Si3Ge:In (P-4m2, [In] = 7.5×10²⁰ cm⁻³, 2.08% of Si sites), ordered alloy, periodic array of neutral dopants, site beside 2 Si and 2 Ge, at the undoped r2SCAN lattice, site symmetry mm2 by DFT (r2SCAN) (remark: the same calculation in HSE06 missed its lab check; another form is close in energy, and other methods may prefer it) → change from spin-orbit coupling in the optical effective mass (undoped host with as many holes in rigid bands) 5 %
β-Ga2O3 (C2/m) with 4.17% Ge occupancy of the Ga sublattice (N_Ge = 1.6×10²¹ cm⁻³), periodic array of neutral dopants, site beside 4 O, at the undoped r2SCAN lattice, site symmetry m by DFT (r2SCAN) (remark: the same calculation in HSE06 missed its lab check; another form is close in energy, and other methods may prefer it) → change from spin-orbit coupling in the optical effective mass (undoped host with as many electrons in rigid bands) 0.0 %
InP:S (F-43m, N_S = 6.1×10²⁰ cm⁻³, 3.12% of P sites), periodic array of neutral dopants, at the undoped r2SCAN+rVV10 lattice by DFT (r2SCAN) (remark: the same calculation in HSE06 missed its lab check) → change from spin-orbit coupling in the optical effective mass (undoped host with as many electrons in rigid bands) 1 %
phosphorus-doped 2H-WSe2 (P63/mmc) at a doping level of 5.0×10²⁰ atoms/cm³ (1.56% Se-site substitution), bulk layered crystal, periodic array of neutral dopants, at the undoped r2SCAN+rVV10 lattice by r²SCAN on r²SCAN+rVV10 geometries (remark: the same calculation in HSE06 missed its lab check) → change from spin-orbit coupling in the optical effective mass (undoped host with as many holes in rigid bands) -17 %
Ga-doped 4H-SiC (P6₃mc, 1.56% of Si sites substituted, 7.6×10²⁰ cm⁻³), periodic array of neutral dopants, site beside 4 C (hexagonal), at the undoped r2SCAN lattice, site symmetry 3m by DFT (r2SCAN) (remark: the same calculation in HSE06 missed its lab check; another form is close in energy, and other methods may prefer it) → change from spin-orbit coupling in the optical effective mass (undoped host with as many holes in rigid bands) 0.0 %
In2O3:Cl (Ia-3, 4.17% of O sites, [Cl] = 1.9×10²¹ cm⁻³), periodic array of neutral dopants, at the undoped r2SCAN lattice by DFT (r2SCAN) (remark: the same calculation in HSE06 missed its lab check) → change from spin-orbit coupling in the optical effective mass (undoped host with as many electrons in rigid bands) 0.0 %
bromine-doped 2H-MoSe2 (P63/mmc) at a doping level of 5.0×10²⁰ atoms/cm³ (1.56% Se-site substitution), bulk layered crystal, periodic array of neutral dopants, at the undoped r2SCAN+rVV10 lattice by r²SCAN on r²SCAN+rVV10 geometries (remark: the same calculation in HSE06 missed its lab check) → change from spin-orbit coupling in the optical effective mass (undoped host with as many electrons in rigid bands) -1 %
niobium-doped 2H-MoS2 (P63/mmc) at a doping level of 3.7×10²⁰ atoms/cm³ (2% Mo-site substitution), bulk layered crystal, periodic array of neutral dopants, at the undoped r2SCAN+rVV10 lattice by r²SCAN on r²SCAN+rVV10 geometries (remark: the same calculation in HSE06 missed its lab check) → change from spin-orbit coupling in the optical effective mass (undoped host with as many holes in rigid bands) 0.0 %
Ia-3 In2O3 with 9.5×10²⁰ Zr atoms/cm³ occupying 3.12% of the In positions, periodic array of neutral dopants, site beside 6 O, at the undoped r2SCAN lattice, site symmetry 2 by DFT (r2SCAN) (remark: the same calculation in HSE06 missed its lab check; another form is close in energy, and other methods may prefer it) → change from spin-orbit coupling in the optical effective mass (undoped host with as many electrons in rigid bands) 0.0 %
Zn-substituted GaAs (F-43m, Ga-site dopant fraction 6.25%, dopant concentration 1.4×10²¹ cm⁻³), periodic array of neutral dopants, at the undoped r2SCAN lattice by DFT (r2SCAN) (remark: the same calculation in HSE06 missed its lab check) → change from spin-orbit coupling in the optical effective mass (undoped host with as many holes in rigid bands) 17 %
SiGe (F-43m) with Al on 0.926% of the Si sites (2.2×10²⁰ cm⁻³), ordered alloy, periodic array of neutral dopants, at the undoped r2SCAN lattice by DFT (r2SCAN) (remark: the same calculation in HSE06 missed its lab check) → change from spin-orbit coupling in the optical effective mass (undoped host with as many holes in rigid bands) 18 %
heavily Al-doped ZnO (P6₃mc) at a doping level of 5.9×10²⁰ cm⁻³ (1.39% of Zn replaced), periodic array of neutral dopants, at the undoped r2SCAN lattice by DFT (r2SCAN) (remark: the same calculation in HSE06 missed its lab check) → change from spin-orbit coupling in the optical effective mass (undoped host with as many electrons in rigid bands) 0.0 %
Sb-substituted 3C-SiC (F-43m, 0.926% of the Si sublattice, dopant concentration 4.5×10²⁰ cm⁻³), periodic array of neutral dopants, at the undoped r2SCAN lattice by DFT (r2SCAN) (remark: the same calculation in HSE06 missed its lab check) → change from spin-orbit coupling in the optical effective mass (undoped host with as many electrons in rigid bands) 0.0 %
InAs:Be (F-43m, N_Be = 5.6×10²⁰ cm⁻³, 3.12% of In sites), periodic array of neutral dopants, at the undoped r2SCAN+rVV10 lattice by DFT (r2SCAN) (remark: the same calculation in HSE06 missed its lab check) → change from spin-orbit coupling in the optical effective mass (undoped host with as many holes in rigid bands) 24 %
SiGe (F-43m) with In on 3.12% of the Si sites (7.3×10²⁰ cm⁻³), ordered alloy, periodic array of neutral dopants, at the undoped r2SCAN lattice by DFT (r2SCAN) (remark: the same calculation in HSE06 missed its lab check) → change from spin-orbit coupling in the optical effective mass (undoped host with as many holes in rigid bands) 8 %
heavily bismuth-doped Si3Ge (P-4m2) with 4.17% silicon-site substitution (1.5×10²¹ cm⁻³), ordered alloy, periodic array of neutral dopants, site beside 2 Si and 2 Ge, at the undoped r2SCAN lattice, site symmetry mm2 by DFT (r2SCAN) (remark: the same calculation in HSE06 missed its lab check; another form is close in energy, and other methods may prefer it) → change from spin-orbit coupling in the optical effective mass (undoped host with as many electrons in rigid bands) 0.0 %
Br-doped ZnO (P63mc, 6.25% of O sites substituted, 2.6×10²¹ cm⁻³), periodic array of neutral dopants, at the undoped r2SCAN lattice by DFT (r2SCAN) (remark: the same calculation in HSE06 missed its lab check) → change from spin-orbit coupling in the optical effective mass (undoped host with as many electrons in rigid bands) 0.0 %
As-doped Si (Fd-3m, 2.3×10²⁰ cm⁻³, 0.463 at.% substitutional As), periodic array of neutral dopants, at the undoped r2SCAN lattice by DFT (r2SCAN) (remark: the same calculation in HSE06 missed its lab check) → change from spin-orbit coupling in the optical effective mass (undoped host with as many electrons in rigid bands) 0.0 %
diamond-cubic Ge (Fd-3m) with 3.12% of its atoms replaced by Al (1.4×10²¹ cm⁻³), periodic array of neutral dopants, at the undoped r2SCAN lattice, conduction band edge taken at L by DFT (r2SCAN) (remark: the same calculation in HSE06 missed its lab check) → change from spin-orbit coupling in the optical effective mass (undoped host with as many holes in rigid bands) 9 %
As-doped Si (Fd-3m, 7.7×10²⁰ cm⁻³, 1.56 at.% substitutional As), periodic array of neutral dopants, at the undoped r2SCAN lattice by DFT (r2SCAN) (remark: the same calculation in HSE06 missed its lab check) → change from spin-orbit coupling in the optical effective mass (undoped host with as many electrons in rigid bands) 0.0 %
SiGe (F-43m) with B on 3.12% of the Ge sites (7.3×10²⁰ cm⁻³), ordered alloy, periodic array of neutral dopants, at the undoped r2SCAN lattice by DFT (r2SCAN) (remark: the same calculation in HSE06 missed its lab check) → change from spin-orbit coupling in the optical effective mass (undoped host with as many holes in rigid bands) 8 %
GaAs (F-43m) with Si on 3.12% of the Ga sites (6.9×10²⁰ cm⁻³), periodic array of neutral dopants, at the undoped r2SCAN lattice by DFT (r2SCAN) (remark: the same calculation in HSE06 missed its lab check) → change from spin-orbit coupling in the optical effective mass (undoped host with as many electrons in rigid bands) 0.0 %
SiGe (F-43m) with P on 6.25% of the Si sites (1.5×10²¹ cm⁻³), ordered alloy, periodic array of neutral dopants, at the undoped r2SCAN lattice by DFT (r2SCAN) (remark: the same calculation in HSE06 missed its lab check) → change from spin-orbit coupling in the optical effective mass (undoped host with as many electrons in rigid bands) 0.0 %
InAs:Si (F-43m, N_Si = 2.8×10²⁰ cm⁻³, 1.56% of In sites), periodic array of neutral dopants, at the undoped r2SCAN+rVV10 lattice by DFT (r2SCAN) (remark: the same calculation in HSE06 missed its lab check) → change from spin-orbit coupling in the optical effective mass (undoped host with as many electrons in rigid bands) 0.0 %